Computed values

hexagonal lanthanum sesquioxide (P-3m1), pair made of a native O interstitial and a substitutional Si impurity at the La site (O_i–Si_La), charge 0, spin 1/2, about C1 symmetry, nucleus: La with 8 O at 2.40 to 2.80 Å, 2.79 Å from the atom with the most spin, mean of 2 alike by DD-PBE0 on HSE06 geometries (remark: this charge is never the stable one; the isotropic part lacks core polarization) → isotropic hyperfine constant a_iso of ¹³⁹La -18.3 MHz, anisotropic HF constant b of ¹³⁹La (defined by A∥ = a + 2b) -1.42 MHz
fcc cobalt metal, substitutional Be dopant (Be_Co) by RPBE (remark: this method missed its lab check) → V_rel -3.0 Å3, biaxial strain coefficient of the formation energy, (111) plane, tensile strain positive 51 meV/%, ∂E_form/∂ε for [100] uniaxial loading with free lateral relaxation, tensile strain positive 9 meV/%
In-Zn-O in the amorphous phase (In:Zn at. ratio 1:2), Zn atom (bonded to 4 O at 1.93 to 1.99 Å), non-defective cell, melt-quench realization 6 by LAK on r2SCAN geometries (remark: such values missed their lab check; a learned potential made the glass) → C_Q(⁶⁷Zn) 17.0 MHz
AlN(10-10) (clean surface), C atom (bonded to H, 2 C and Co; one of 5 alike) of intact adsorbed CoCp(CO)2, coverage 1.08 × 10¹⁴ cm⁻² by r2SCAN ΔSCF on r2SCAN+rVV10 geometries (remark: its lab check passed, but had no case like this) → C 1s core-level binding energy (CLBE, from the surface's pre-adsorption vacuum level, aligned to one measured peak) 290.13 eV
ordered Hf0.5Zr0.5O2 (Pc), substitutional Si impurity at the Hf site (Si_Hf), spin magnetic moments of 0 and 1 μB in charge states 0 and -1, respectively, metastable in charge state 0 by HSE06 (remark: other motions may carry the capture; the host also self-traps holes; from an extrapolated curve; such barriers missed their lab check, and real ones can be far lower) → Marcus barrier for valence-band hole capture by the -1 charge state 1.14 eV
monoclinic hafnium(IV) oxide, pair made of a substitutional La impurity at the Hf site and a substitutional F impurity at the O site (La_Hf–F_O), charge +1, spin 1/2, on the O site with 3 Hf at a mean 2.08 Å, about C1 symmetry, nucleus: Hf with 7 O at 2.02 to 2.28 Å, 3.92 Å from the atom with the most spin by HSE06 → atomic spin population (Voronoi partitioning) 0.005 electrons, local p-channel spin population (PAW-sphere projection) 0.002 electrons, d-orbital spin population in the atom's PAW sphere 0.002 electrons
saturated GaAs(110) with one Ga–OH bond per topmost Ga and one As–H bond per topmost As, band of the Mo-Cl stretch of Cl bonded to Mo (mixed with the skeletal bend at Mo bonded to Cl and three O; one mode per cell) at the reacting site after the step O-H* + MoO2Cl2 → O-MoO2Cl* + HCl, in-plane cell area of 1.4 nm² by rev-vdW-DF2 (remark: not checked against measurements; the product may have lower forms) → absolute IR intensity A per cell (E-field perpendicular to the surface) 30 km/mol
aluminum substituting for gallium near the interface of amorphous Al2O3 on amorphous InGaZnO4, 2.2 Å into the amorphous InGaZnO4 from interface 1, at a site bonded to 5 O, Fermi level at the VBM of amorphous InGaZnO4, against fcc Al and α-Ga by HISS (remark: one site in one model; a hybrid's energy for a metal is a doubtful reference; not checked against measurements) → E_form(q = 0) -3.06 eV
single Zn adatom at an A step (with a square microfacet) of Re(0001) by transition-state theory on r2SCAN+rVV10 (remark: this method missed its lab check on barriers) → hop frequency per pathway for crossing the descending step at 25 °C 3.3e+07 s⁻¹, hop frequency per pathway for crossing the descending step at 100 °C 3.1e+08 s⁻¹, hop frequency per pathway for crossing the descending step at 250 °C 4.1e+09 s⁻¹, hop frequency per pathway for crossing the descending step at 400 °C 1.7e+10 s⁻¹
gas-phase ligand-exchange reaction RhCl3 + Si2H6 → RhHCl2 + SiH3SiH2Cl by transition-state theory with Eckart tunneling on ωB97M-V//ωB97X-D3(BJ) (remark: not checked against measurements; in ωB97M-V at 300 °C it's limited by collisions, so only an upper bound; a ground state's spin is unsure; needs a change of spin, so may be far slower; overstated, as the saddle lies below the reactants; a path in another spin may be far faster) → decadic logarithm of the limiting high-pressure reaction probability per collision for the S = 1 pathway at 100 °C 0.0, decadic logarithm of the limiting high-pressure reaction probability per collision for the S = 1 pathway at 200 °C 0.0, decadic logarithm of the limiting high-pressure reaction probability per collision for the S = 1 pathway at 300 °C -0.1, decadic logarithm of the limiting high-pressure reaction probability per collision for the S = 1 pathway at 400 °C -0.4
magnesium aluminium oxide spinel, Pt at an interstitial site (Pt_i) by DD-RSH-CAM (remark: a lower state may be missing; this method missed its lab check on levels) → PL band width W(300 K) for electron capture by the +2 state 1.06 eV
O vacancy with Mg in place of Hf beside it near the interface of amorphous HfO2 on amorphous SiO2, within non-crystalline HfO2, 1.2 Å from interface no. 1 by r2SCAN (remark: one site in one model; the glass itself may hold the carrier; a nearby site is lower; a lower state of another sort isn't counted; the same calculation in HSE06 missed its lab check) → Fermi level above the amorphous HfO2 VBM at which charge states 0 and -2 have equal formation energy 4.12 eV
Cl-doped amorphous Ga-Zn-O (one Cl_O, Ga:Zn = 1:1), O site originally coordinated by two Ga (1.86, 1.87 Å) and one Zn (1.93 Å), Fermi level at the CBM, referenced to ½Cl2 and ½O2 by HISS (remark: a learned potential made the glass; not checked against measurements; one site in one model) → E_form, charge state +1 2.33 eV
In-Ga-O in the amorphous phase (In:Ga at. ratio 3:1), O atom (bonded to 2 In and 1 Ga; 2.84 Å from the defect) at an O vacancy (charge +2; the missing O was bonded to 2 In and 1 Ga; nearest metals In at 2.3 Å, Ga at 2.3 Å, In at 2.4 Å, Ga at 3.2 Å and In at 3.4 Å) by HSE06 on r2SCAN geometries (remark: such values missed their lab check; a learned potential made the glass; includes a lasting rearrangement of the glass) → ¹⁷O NMR quadrupolar coupling parameter C_Q 6.35 MHz
a C dangling bond (backed by three Si) near the interface of SiO2 on the polar faces of 4H-SiC, 0.8 Å into the 4H-SiC from interface 2, the C face, (000-1), of 4H-SiC against SiO2, total charge +1, reaction: among the atoms of C-H + H in a bond of the channel, a step that breaks C-H and Si-H and forms C-H and C-Si by HISS (remark: one path at one site in one model; the products have a lower arrangement; the same calculation in HSE06 missed its lab check) → ΔE_rxn 0.11 eV
the reaction TaCp(CO)2* → TaCp(CO)* + CO* on N-terminated ε-TaN(10-11) by rev-vdW-DF2 (remark: this method missed its lab check; a pose with a barely broken bond is lower) → forward barrier Ea,fwd, referenced to the adsorbed reactant 0.04 eV
HF-covered 4H-SiC(11-20) (3.7 HF per nm², starting from the bare surface), surface area of 1.07 nm² per cell by r2SCAN+rVV10 (remark: from a provisional projection) → initial mean ICOHP of intact C–Si backbonds, surface C later bonded to 1 added H -8.53 eV, mean ICOHP of remaining carbon–silicon back bonds after the modification at surface C attached to 1 added H -7.33 eV
amorphous In-Ga-Zn oxide (In:Ga:Zn = 2:1:3), hydroxyl's O at interstitial H (charge +1) by LAK with a full core hole on r2SCAN geometries (remark: such values missed their lab check; a learned potential made the glass; some sites include a lasting rearrangement of the glass) → site-to-site variation (1σ) in the O K-edge XAS centroid energy across 29 sites 0.26 eV, centroid of the O K-edge X-ray absorption spectrum from 528 to 548 eV, broadened by 1 eV, aligned to the experimental peak of ZnO and averaged over the 8 O sites coordinated by 2 In and 1 Zn 539.18 eV, centroid of the O K-edge X-ray absorption spectrum between 528 and 548 eV, broadened by 1 eV, aligned to the experimental peak of ZnO and averaged over the 3 sites where O is coordinated by 3 In 539.23 eV, mean O K-edge centroid energy for O bonded to 1 In, 1 Ga and 1 Zn (5 sites, 528–548 eV window, 1 eV broadening, calibrated against the experimental ZnO peak) 539.42 eV, centroid of the O K-edge X-ray absorption spectrum from 528 to 548 eV, broadened by 1 eV, aligned to the experimental peak of ZnO and averaged over the 5 O sites coordinated by 1 In and 2 Zn 539.52 eV, centroid of the O K-edge X-ray absorption spectrum between 528 and 548 eV, broadened by 1 eV, aligned to the experimental peak of ZnO and averaged over the 5 sites where O is coordinated by 3 Zn 539.53 eV
gaseous Mo(EtCp)H2, name: (ethylcyclopentadienyl)dihydridomolybdenum by G0W0@ωB97X-D3(BJ)//ωB97X-D3(BJ) (remark: not checked against measurements) → negative of the energy of occupied level 13 relative to vacuum, counted from the highest, degenerate levels grouped 13.0 eV, negative of the energy of occupied level 14 relative to vacuum, counted from the highest, degenerate levels grouped 13.7 eV, negative of the energy of occupied level 15 relative to vacuum, counted from the highest, degenerate levels grouped 14.0 eV, negative of the energy of occupied level 16 relative to vacuum, counted from the highest, degenerate levels grouped 14.4 eV, negative of the energy of occupied level 17 relative to vacuum, counted from the highest, degenerate levels grouped 14.9 eV, negative of the energy of occupied level 18 relative to vacuum, counted from the highest, degenerate levels grouped 15.7 eV
ordered Ga0.75Al0.25P (P-43m), substitutional Be impurity at the Ga site (Be_Ga), ordered alloy by r2SCAN with HSE06 band edges + a hydrogenic model with r2SCAN's band mass (remark: this method missed its lab check) → (0/1-) CTL above the VBM 0.08 eV, (0/1-) CTL below the CBM 2.21 eV
Ta (elemental tantalum) (P42/mnm), C at an interstitial site (C_i), energetically preferred site, C with 7 neighboring Ta by r2SCAN → ħω_min of the three C normal modes (frozen host) 45 meV, energy quantum of the second-highest of the three localised carbon vibrations with the host held fixed 53 meV, energy of the highest of the three local vibrational modes of C in a frozen host lattice 104 meV
In-Zn-O in the amorphous phase (In:Zn at. ratio 2:1), Zn atom (neighbours O at 1.92, 1.96, 2.00, 2.17 and 2.43 Å; nearest metal Zn at 2.92 Å; 2.42 Å from the defect) at interstitial H (charge +1; as a hydroxyl; nearest metals Zn at 2.4 Å, Zn at 2.5 Å, In at 2.6 Å, Zn at 2.6 Å and Zn at 3.0 Å) by r2SCAN (remark: such values missed their lab check; a learned potential made the glass) → C_Q(⁶⁷Zn) 33.2 MHz, EFG asymmetry parameter η 0.51
gaseous Ru(allyl)I(CO)2, name: (allyl)dicarbonyliodoruthenium by binary-encounter-Bethe (BEB) theory on G0W0 levels//ωB97X-D3(BJ) (remark: not checked against measurements) → Maxwellian-averaged ionization rate coefficient at an electron temperature of 2 eV 1.4e-15 m³/s, Maxwellian-averaged ionization rate coefficient at an electron temperature of 3 eV 8.6e-15 m³/s, Maxwellian-averaged ionization rate coefficient at an electron temperature of 5 eV 4.5e-14 m³/s, Maxwellian-averaged ionization rate coefficient at an electron temperature of 10 eV 2e-13 m³/s
rutile TiO2 with 1 La_Ti and 1 Li_i per 16-f.u. cell, lowest-energy arrangement identified, zero stress, space group P1, ideal rutile cell setting with a ≤ b by LDA (remark: not checked against measurements; the rutile cell is partly reconstructed; the rutile cell can't hold a distortion that may lower it; undoped rutile TiO2 comes out much too soft; includes local shifts around the defects) → site-averaged Ti polar displacement δa 0.019 Å, polar displacement parallel to b averaged over titanium sites 0.015 Å, c component of the average Ti polar displacement 0.006 Å, P_ion (formal charges) 6.6 μC/cm2
NH2/H-terminated Si(100)-(2×1) (one of each per dimer, all NH2 on one side of the row), etch step (*Si)2(*SiH)Si(NH2) + HF(g) + H2O(g) → (*Si)(*SiH)SiF(NH2) + *SiH + H2O(g) (HF breaking the Si-Si back bond, with H2O as the proton's relay), simulation cell of 1.18 nm² by r2SCAN+rVV10 (remark: this method missed its lab check on barriers) → activation barrier relative to the adsorbed reactants 2.08 eV
amorphous In-Ga-Zn-O (In:Ga:Zn = 1:4:1), O atom (bonded to 1 In, 2 Ga and 1 Zn; 3.38 Å from the defect) at interstitial H (charge -1; as a hydroxyl; nearest metals Ga at 2.4 Å, In at 2.4 Å, Ga at 2.5 Å, Zn at 2.6 Å and Ga at 2.7 Å) by r2SCAN (remark: such values missed their lab check; a learned potential made the glass; metals trap two of the electrons, and in HSE06 such forms are almost never as stable as charge +1) → ¹⁷O NMR quadrupolar coupling parameter C_Q -2.45 MHz, EFG asymmetry parameter η 0.82
Ga-Zn-O in the amorphous phase (Ga:Zn at. ratio 1:5), Zn atom (neighbours O at 1.87, 1.90 and 2.17 Å; H at 1.62 Å; nearest metal Zn at 2.95 Å; 1.62 Å from the defect) at an O vacancy holding one H (charge +1; as H on metal; the missing O was bonded to 1 Ga and 2 Zn; nearest metals Zn at 1.7 Å, Zn at 1.8 Å, Ga at 2.9 Å, Zn at 3.0 Å and Zn at 3.5 Å) by HSE06 ΔSCF on r2SCAN geometries (remark: not checked against measurements; a learned potential made the glass; without the cell's charged background, about 0.2 eV higher per unit of positive charge) → Zn 2p XPS binding energy shift vs. the mean over Zn atoms in the defect-free film -0.10 eV
polar o-ZrO2 with 6.25% of the cations replaced by Ho and 1.56% of the O sites left vacant as compensation, relaxed lattice parameters and positions (zero stress), one Zr30Ho2O63 SQS, no configurational averaging by r2SCAN+rVV10 → cell volume divided by the number of cation sites 34.25 Å3, mean polar shift of the anions from ideal fluorite positions 0.270 Å
β-Ga2O3 (C2/m), Be on Ga's site next to Cl on O's site, charge +1, spin 1/2, on the Ga site with 4 O at a mean 1.84 Å and the O site with 3 Ga at a mean 1.91 Å, about C1 symmetry, nucleus: O with 3 Ga at 1.88 to 2.03 Å, 2.31 Å from the atom with the most spin by HSE06 → isotropic part of the ¹⁷O hyperfine tensor -67.4 MHz, electron–nuclear dipolar coupling constant T for ¹⁷O (A∥ = A_iso + 2T) -53.8 MHz, ¹⁷O quadrupolar coupling constant CQ -1.12 MHz, EFG asymmetry parameter η 0.62, atomic spin population (Voronoi partitioning) 0.322 electrons, s-orbital spin population in the atom's PAW sphere 0.010 electrons
amorphous In-Ga-Zn-O (In:Ga:Zn = 2:3:1), Zn atom (bonded to 4 O; 3.74 Å from the defect) at interstitial H (charge +1; as a hydroxyl; nearest metals Ga at 2.6 Å, Ga at 2.6 Å, In at 2.7 Å, Zn at 2.8 Å and Ga at 2.8 Å) by LAK on r2SCAN geometries (remark: such values missed their lab check; a learned potential made the glass; includes a lasting rearrangement of the glass) → C_Q(⁶⁷Zn) 27.7 MHz
interstitial hydrogen near the interface of a HfO2/SiO2 stack on Si0.75Ge0.25(001) strained to the Si lattice, 1.4 Å into the amorphous SiO2 from interface 4, the lower (001) face of Si0.75Ge0.25 against SiO2, bonded to 1 Si at charge +1, bonded to 1 Si at charge -1 by HSE06 (remark: one site in one model; its rebonding leaves an atom further out short of a bond) → total spin magnetisation in charge state +1 0.00 μ_B, shortest bond length of the H atom, to Si, charge state +1 1.480 Å, IAO partial charge on H (charge state +1) -0.11 e
amorphous In-Ga-Zn-O (In:Ga:Zn = 5:1:6), O atom (bonded to 1 Ga and 3 Zn at 1.89 to 2.12 Å), non-defective cell, melt-quench realization 6 by LAK on r2SCAN geometries (remark: such values missed their lab check; a learned potential made the glass) → ¹⁷O NMR quadrupolar coupling parameter C_Q -2.08 MHz